First-principles data

Fluorine at the oxygen position (site 1 of 3) in Ca2Co3O8 in C2/m (1 of 16 replaced) was studied in HSE06 hybrid DFT, where its substitution energy equals -1.94 eV.
Within r2SCAN meta-GGA, yttrium at the tungsten position in tungsten diarsenide in C2/m (1 of 12 replaced) is found to have a substitution energy of -1.64 eV.
Within r2SCAN meta-GGA, nickel at the gallium position in L12 Fe3Ga (1 of 8 replaced) is found to have a substitution energy of 0.95 eV.
Copper at the zinc position in BeZnS2 in Pna2_1 (1 of 8 replaced) was studied in r2SCAN meta-GGA, where its substitution energy equals 2.01 eV.
Arsenic at the nitrogen position (next to 1 P) in Zn2PN3 in Cmc2_1 (1 of 18 replaced) was studied in PET-OMat-S (machine-learned potential), where its substitution energy equals 3.15 eV.
Zn substituting for Hg in Mg3HgSe4 in Pmn21 (1 in 4) was studied in DFT (PBEsol), where its substitution energy equals -0.88 eV.
Vanadium at the molybdenum position in TaWMo2Co12 in P-6m2 (1 of 6 replaced) was studied in DFT (PBEsol), where its substitution energy equals -0.37 eV.
Within r2SCAN meta-GGA, cadmium at the manganese position in V3CrMn in C2/c (1 of 6 replaced) is found to have a substitution energy of 2.33 eV.
Sn substituting for Zr in Hf3ZrO in R-3m (1 in 7) was studied in r2SCAN meta-GGA, where its substitution energy equals 0.04 eV.
Within r2SCAN meta-GGA, Al substituting for Ge in LaAg2SnGe in I4mm (1 in 5) is found to have a substitution energy of 0.06 eV.
Within HSE06 hybrid DFT, magnesium at the tin position (site 1 of 3) in ordered Sn1.5Si5.5C in P3m1 (1 of 9 replaced) is found to have a substitution energy of 0.25 eV.
Within HSE06 hybrid DFT, aluminum at the lead position (next to 6 Te) in Pb7S2Te5 in P-1 (1 of 14 replaced) is found to have a substitution energy of 0.77 eV.
Tin at the gallium position in CdGaSbTe in R3m (1 of 7 replaced) was studied in WC (remark: doubtful: it includes the strain energy of another functional's geometry), where its substitution energy equals 0.78 eV.
Within HSE06 hybrid DFT, nitrogen at the carbon position in YRu2Zn2C in P4/mmm (1 of 4 replaced) is found to have a substitution energy of -0.20 eV.
Within DFT (PBEsol), gallium at the indium position (next to 1 In and 11 Pd) in Pd13In3 in Amm2 (1 of 6 replaced) is found to have a substitution energy of -0.14 eV.
Within r2SCAN meta-GGA, lutetium at the scandium position (next to 4 As and 2 S) in Sc4As3S in Cmmm (1 of 16 replaced) is found to have a substitution energy of -0.11 eV.
Tin at the copper position (site 2 of 2) in enargite Cu3AsS4 (1 of 12 replaced) was studied in rev-vdW-DF2 (remark: doubtful: it includes the strain energy of another functional's geometry), where its substitution energy equals 0.48 eV.
Within r2SCAN+rVV10, selenium at the sulfur position (next to 3 Mo) in ordered W0.25Mo0.75STe in P-6m2 (1 of 16 replaced) is found to have a substitution energy of 0.31 eV.
Within DFT (PBEsol), zinc at the palladium position (site 1 of 5) in NbPd14Ag in P4/mmm (1 of 28 replaced) is found to have a substitution energy of -1.17 eV.
Arsenic at the selenium position in a sheet of ScSbSeTe2 (1 of 4 replaced) was studied in HSE06 hybrid DFT (remark: doubtful: it includes the strain energy of another functional's geometry), where its substitution energy equals 2.03 eV.
Within HSE06 hybrid DFT, tellurium at the arsenic position in Ga4NPAs2 in Amm2 (1 of 8 replaced) (remark: doubtful: it includes the strain energy of another functional's geometry) is found to have a substitution energy of 0.41 eV.
Ti substituting for Ta (next to 8 Ta) in Ta8Pt in Fmmm (1 in 32) was studied in HSE06 hybrid DFT (remark: doubtful: it includes the strain energy of another functional's geometry), where its substitution energy equals 0.26 eV.
Within HSE06 hybrid DFT, hafnium at the zirconium position in ZrTaC2 in R-3m (1 of 8 replaced) is found to have a substitution energy of -0.09 eV.
Silver at the hafnium position in cubic hafnium(IV) nitride (1 of 24 replaced) was studied in SOGGA11, where its substitution energy equals 9.81 eV.
Selenium at the sulfur position (site 1 of 3) in La3MnGaS7 in P6_3 (1 of 14 replaced) was studied in SevenNet-0 (machine-learned potential) (remark: not the ground state), where its substitution energy equals 0.32 eV.
Within r2SCAN meta-GGA, gold at the ruthenium position in WRuNi2 in I-4m2 (1 of 8 replaced) is found to have a substitution energy of 0.62 eV.
Bismuth at the tin position in Ti2Sn in P6_3/mmc (1 of 12 replaced) was studied in optB88-vdW (remark: doubtful: it includes the strain energy of another functional's geometry), where its substitution energy equals 0.81 eV.
In substituting for Sn in ZrSnS3Se in Pmn21 (1 in 4) was studied in mBEEF (remark: doubtful: it includes the strain energy of another functional's geometry), where its substitution energy equals 0.60 eV.
Lithium at the gold position (8-fold site) in MgAu6 in P4/mmm (1 of 24 replaced) was studied in DFT (PBEsol), where its substitution energy equals -0.86 eV.
Within r2SCAN meta-GGA, Fe substituting for Co in CoIrF6 in R-3 (1 in 4) is found to have a substitution energy of -1.36 eV.
Within PBEsol+D3(BJ), Pb substituting for Al in LiCd2AlSe4 in I-4 (1 in 5) (remark: doubtful: it includes the strain energy of another functional's geometry) is found to have a substitution energy of 2.30 eV.
Within r2SCAN meta-GGA, tantalum at the vanadium position in V2CrB6 in P6/mmm (1 of 12 replaced) is found to have a substitution energy of 0.41 eV.